DFT results

- IrRuSi₄ in R3̄m, (112̄0) surface plane, 4.0 Å slab: DFT (PBE) surface energy 1.2 J/m²
- PdTiSi₂ in Pmc2₁, (1 1 0) surface plane, 8.8 Å slab: DFT (PBEsol) surface energy 1.2 J/m²
- ordered In₀.₅Al₀.₅N in P3m1, (112̄0) surface plane, 8.3 Å slab: SevenNet-l3i5 (machine-learned potential) surface energy 1.2 J/m²
- FeTeS in Pmn2₁, (1 0 0) surface plane, 7.2 Å slab: SevenNet-l3i5 (machine-learned potential) surface energy 0.7 J/m²
- CuBiOTe in P4/nmm, (100) surface, 8.1 Å film: PET-OMAD-S (machine-learned potential) surface energy 0.4 J/m²
- sapphire (Al₂O₃), (101̄1) surface plane, 6.0 Å slab: r2SCAN+D3(BJ) surface energy 1.7 J/m² [experiment: Al2O3 (R-3c): mean surface energy 1 J/m² (from equilibrium with liquid nickel, sessile drop)]
- GaAlNAs in P3m1, (11-20) surface, 5.3 Å film: DFT (PBEsol) surface energy 0.5 J/m²
- MnP-type PdGe, (0 0 1) surface plane, 6.3 Å slab: rev-vdW-DF2 (remark: doubtful: it includes the strain energy of another functional's geometry) surface energy 1.4 J/m²
- ZrGa2-type Al₂Ti, (0 1 0) surface plane, 12.1 Å slab: RPBE (remark: doubtful: it includes the strain energy of another functional's geometry) surface energy 1.5 J/m²
- ordered NbAs₀.₅P₀.₅ in Imm2, (0 1 0) surface plane, 3.4 Å slab: DFT-LDA (remark: doubtful: it includes the strain energy of another functional's geometry) surface energy 2.3 J/m²
- TiSrBaO₄ in I4mm, (1 0 0) surface plane, 9.8 Å slab: SevenNet-l3i5 (machine-learned potential) surface energy 0.9 J/m²
- ZnLi₂ in R3m, (112̄0) surface plane, 5.7 Å slab: PBE+D4 surface energy 0.6 J/m²
- Te5Se in C2, (100) surface, 11.8 Å film: r2SCAN+rVV10 surface energy 0.5 J/m²
- Li2CdSnGe2 in R3m, (11-20) surface, 8.9 Å film: PET-OMAD-S (machine-learned potential) surface energy 0.6 J/m²
- PtNi in P6̄m2, (112̄0) surface plane, 8.0 Å slab: DFT (PBEsol) surface energy 2.3 J/m²
- Co2HfSi2 in I4/mmm, (100) surface, 5.5 Å film: MACE-MPA-0 (machine-learned potential) surface energy 2.4 J/m²
- RbBSe₃ in P2₁/c, (0 0 1) surface plane, 8.9 Å slab: DFT (PBE) (remark: doubtful: it includes the strain energy of another functional's geometry) surface energy 0.2 J/m²
- bcc Ta, (0 0 1) surface plane, 10.0 Å slab: PET-OMat-S (machine-learned potential) surface energy 2.5 J/m² [experiment: Ta (Im-3m): mean surface energy 2.5 J/m² (solid at melting point)]
- CrB-type YSi in Cmcm, (1 0 0) surface plane, 6.4 Å slab: DFT (PBE) surface energy 1.6 J/m²
- ordered Zr₀.₂₅Hf₀.₇₅O₂ in Cmmm, (0 1 0) surface plane, 6.9 Å slab: MACE-MPA-0 (machine-learned potential) surface energy 0.7 J/m²
- Ga3AlN4 in C2/m, (010) surface, 4.5 Å film: DFT (PBE) surface energy 2.2 J/m²
- Pb₆S₃Se₂Te in C2/m, (1 0 0) surface plane, 19.2 Å slab: DFT-LDA (remark: doubtful: it includes the strain energy of another functional's geometry) surface energy 0.5 J/m²
- PbSiC2 in P3m1, (11-20) surface, 6.8 Å film: rSCAN (remark: doubtful: it includes the strain energy of another functional's geometry) surface energy 1.2 J/m²
- Pb₆SeS₅ in C2/m, (0 1 0) surface plane, 19.2 Å slab: PET-OMat-S (machine-learned potential) surface energy 0.4 J/m²